First-principles data

OFR2 gives ordered Sr₀.₂₅Ca₀.₇₅Se₂ (P2, #3) a ΔEf of -1.37 eV atom⁻¹.